DFT results

wurtzite GaN [P63mc], interstitial Mo, charge +1, spin 1/2, about C3v symmetry / DD-PBE0 on HSE06 geometries / net unpaired spin on all gallium atoms combined 0.05 electrons / net unpaired spin on all molybdenum atoms combined 0.77 electrons / net unpaired spin on all nitrogen atoms combined 0.18 electrons
β-Ga2O3 [C2/m], Li on Ga's site, charge +1, spin 3/2, on the Ga site with 4 O at a mean 1.84 Å, about Cs symmetry / PBEsol on HSE06 geometries (remark: the ground state is unsure) / net unpaired spin on all gallium atoms combined -0.05 electrons / net unpaired spin on all lithium atoms combined -0.01 electrons / net unpaired spin on all oxygen atoms combined 3.06 electrons
zinc-blende gallium phosphide, silicon-oxygen pair (SiGa–OP), charge -1, spin 1/2, about C1 symmetry / DFT-HSE06 (remark: this charge is never the stable one) / net unpaired spin on all gallium atoms combined 0.59 electrons / net unpaired spin on all oxygen atoms combined 0.03 electrons / net unpaired spin on all phosphorus atoms combined 0.37 electrons / net unpaired spin on all silicon atoms combined 0.01 electrons